transition-state theory on HSE06-D3(BJ)//r2SCAN+rVV10 run on methylated amorphous SiO2 (a model of SiOCH), with 2.8 Si-CH3 and 1.4 OH per nm², bis(cyclopentadienyl)ruthenium adsorbed on a full inhibitor layer of bis(dimethylamino)dimethylsilane (bound by SiMe2(NMe2)2 + H* → SiC4H12N* + C2H7N; 0.7 per nm²), 1.45 nm² cell (remark: not checked against measurements; one patch of a glass that a learned potential made; the slab may have a lower form; with estimated vibrations) finished: Arrhenius activation energy of molecular desorption (250 °C) = 0.60 eV, log10 of the rate constant of molecular desorption in s⁻¹ (150 °C) = 9.1, log10 of the rate constant of molecular desorption in s⁻¹ (250 °C) = 10.5, log10 of the rate constant of molecular desorption in s⁻¹ (350 °C) = 11.4